{"formula": "Z-phase TaCrN", "sg": "P4/nmm", "xc": "DFT-PBEsol", "remark": "doubtful", "density of states N(E) averaged over approximately EF ± 0.4 eV [states/eV per atom]": 0.341}
{"formula": "Mg₂Zn₅S₇", "sg": "No. 160", "case": "at the lattice parameters of Mg₂Cd₅S₇", "xc": "MACE-MPA-0 (machine-learned potential)", "remark": "without LO-TO splitting", "highest Γ-point phonon frequency [cm^-1]": 296}
{"formula": "RbAlTe₂", "sg": "No. 15", "xc": "DFT-PBEsol", "remark": "without LO-TO splitting", "highest Γ-point phonon frequency [cm^-1]": 352}
{"formula": "Mn₃Ge", "sg": "No. 139", "xc": "DFT-PBEsol", "remark": "not the ground state; without LO-TO splitting", "highest Γ-point phonon frequency [cm^-1]": 319}
{"formula": "In2GaTeSe2", "sg": "P3m1", "xc": "WC", "calculated min. direct gap [eV]": 0.174}
{"formula": "ScPd₂Zn", "sg": "No. 123", "xc": "DFT-r2SCAN", "bulk resistivity at room temperature [μΩ-cm]": 18.0}
{"formula": "copper dialuminide (CuAl₂)", "sg": "No. 10", "xc": "DFT-HSE06", "remark": "doubtful: it includes the strain energy of another functional's geometry", "formation enthalpy [eV per atom]": -0.08, "expt.": "CuAl2 (I4/mcm): formation enthalpy -0.141 eV/atom (298 K)"}
{"formula": "Li₂GaBS₄", "sg": "No. 82", "case": "at the lattice parameters of Li₂ScBS₄", "xc": "HSE12s+SOC", "calculated bandgap [eV]": 4.47}